{"formula": "BaO4OsRb2", "sg": "I-4", "xc": "r2SCAN shifted to the HSE06 gap", "refractive index extrapolated to infinite wavelength": 2.00, "electronic part of the relative permittivity (εel)": 4.01, "index of refraction at 589 nm": 2.09, "zero-frequency electronic birefringence Δn(0)": 0.195, "refractive-index anisotropy at 589 nm": 0.231, "threshold energy for direct absorption of 1 per micrometer [eV]": 1.91}